crystal & symmetry & functional & remark & result \\
\hline
B2 Co3 Mo1 & P6/mmm, No. 191 & PET-OMat-S (machine-learned potential) & - & Voigt–Reuss–Hill shear modulus 132.6 GPa; polycrystalline Young's modulus (Hill) 339.0 GPa; C11 387.7 GPa; C12 152.1 GPa; C13 200.5 GPa; C33 422.7 GPa \\
Co1 Ni1 Pt1 Si6 & Imm2, No. 44 & MACE-MPA-0 (machine-learned potential) & - & Voigt–Reuss–Hill shear modulus 37.50 GPa; polycrystalline Young's modulus (Hill) 104.1 GPa; polycrystalline Poisson's ratio ν (Hill average) 0.388; longitudinal sound velocity vl (polycrystalline) 5.715 km/s; transverse elastic wave velocity in the polycrystal 2.448 km/s; Debye temperature (elastic) 340.2 K \\
Li2PbO3 & Cmc21 & MACE-MPA-0 (machine-learned potential) & - & Voigt–Reuss–Hill shear modulus 29.21 GPa; polycrystalline Young's modulus (Hill) 75.44 GPa; polycrystalline Poisson's ratio ν (Hill average) 0.291; longitudinal sound velocity vl (polycrystalline) 4.160 km/s; transverse elastic wave velocity in the polycrystal 2.257 km/s; Debye temperature (elastic) 319.0 K \\
In3 Li1 P2 Te2 & P-4m2, No. 115 & SevenNet-l3i5 (machine-learned potential) & - & Voigt–Reuss–Hill shear modulus 18.25 GPa; polycrystalline Young's modulus (Hill) 45.97 GPa; C11 67.09 GPa; C12 15.59 GPa; C13 20.06 GPa; C33 44.81 GPa \\
Ge1 Si3 & P-4m2, No. 115 & GFN1-xTB (tight binding) & - & Voigt–Reuss–Hill shear modulus 43.07 GPa; polycrystalline Young's modulus (Hill) 109.8 GPa; C11 144.8 GPa; C12 38.25 GPa; C13 59.98 GPa; C33 123.4 GPa \\
C5H13Cl3N2Cd & P21 & SevenNet-0+D3(BJ) (machine-learned potential) & - & Voigt–Reuss–Hill shear modulus 3.95 GPa; polycrystalline Young's modulus (Hill) 10.90 GPa; polycrystalline Poisson's ratio ν (Hill average) 0.381 \\
As2 Br1 Ca4 I1 & R-3m, No. 166 & PET-MAD-S 1.6 (machine-learned potential) & - & Voigt–Reuss–Hill shear modulus 20.72 GPa; polycrystalline Young's modulus (Hill) 51.49 GPa; C11 65.69 GPa; C12 21.12 GPa; C13 19.27 GPa; C33 51.71 GPa \\
Al2 Bi1 In8 N8 Sb1 & Pm, No. 6 & PET-MAD-S 1.6 (machine-learned potential) & - & Voigt–Reuss–Hill shear modulus 32.84 GPa; polycrystalline Young's modulus (Hill) 88.93 GPa; polycrystalline Poisson's ratio ν (Hill average) 0.354; longitudinal sound velocity vl (polycrystalline) 4.684 km/s; transverse elastic wave velocity in the polycrystal 2.226 km/s; Debye temperature (elastic) 285.9 K \\
Nb2V3Mo2 & R-3m & MACE-MPA-0 (machine-learned potential) & - & Voigt–Reuss–Hill shear modulus 49.23 GPa; polycrystalline Young's modulus (Hill) 137.5 GPa; C11 295.7 GPa; C12 170.2 GPa; C13 199.8 GPa; C33 266.4 GPa \\
Ni3 Si2 Ta1 & C2/m, No. 12 & PET-OMat-S (machine-learned potential) & - & Voigt–Reuss–Hill shear modulus 69.37 GPa; polycrystalline Young's modulus (Hill) 186.2 GPa; polycrystalline Poisson's ratio ν (Hill average) 0.342; longitudinal sound velocity vl (polycrystalline) 5.638 km/s; transverse elastic wave velocity in the polycrystal 2.764 km/s; Debye temperature (elastic) 397.2 K \\
EuLiTeF & P4/nmm & SevenNet-l3i5 (machine-learned potential) & - & Voigt–Reuss–Hill shear modulus 20.78 GPa; polycrystalline Young's modulus (Hill) 52.94 GPa; C11 79.26 GPa; C12 23.46 GPa; C13 23.63 GPa; C33 55.46 GPa \\
Al3 Hf3 Mn2 Rh1 & P-62m, No. 189 & MACE-MPA-0 (machine-learned potential) & doubtful: it relaxed to a cell whose proportions differ from the given one's by over 8% & Voigt–Reuss–Hill shear modulus 49.60 GPa; polycrystalline Young's modulus (Hill) 130.0 GPa; C11 190.7 GPa; C12 83.15 GPa; C13 98.84 GPa; C33 116.5 GPa \\